CoSi (space group F4̄3m) / TPSS (remark: doubtful: it includes the strain energy of another functional's geometry) / energy relative to the P213 structure: 1142 meV/atom